When the recoil ejection of S from the surface of surface obtained by adding 10.7 S atoms per nm² to bare Mo(110) (0.84 nm² slab at 0 K, outermost S with 3 bonds to substrate Mo, launched at 5.605 eV along the outward normal, single run) is calculated with r²SCAN molecular dynamics, the height gained by the sulfur atom after 9.38 fs is 0.52 Å, the height gained by the sulfur atom after 21.23 fs is 1.05 Å, the height gained by the sulfur atom after 37.96 fs is 1.57 Å, the height gained by the sulfur atom after 57.39 fs is 2.00 Å and the height gained by the sulfur atom after 87.11 fs is 2.51 Å. We ran r²SCAN molecular dynamics on the recoil ejection of S from the surface of surface obtained by adding 1.5 S atoms per nm² to bare Cu(111) (0.66 nm² slab at 0 K, outermost S with 3 bonds to substrate Cu, launched at 5.005 eV along the outward normal, single run) and found that its height gained by the sulfur atom after 9.82 fs is 0.52 Å, its height gained by the sulfur atom after 22.25 fs is 1.04 Å, its height gained by the sulfur atom after 39.49 fs is 1.57 Å, its height gained by the sulfur atom after 63.18 fs is 2.08 Å and its height gained by the sulfur atom after 92.91 fs is 2.52 Å.